Calculated properties

Q: What does rSCAN give for N2 O3 Zr3 in Cmc21, No. 36?
A: The calculated minimum vertical band gap is 3.272 eV.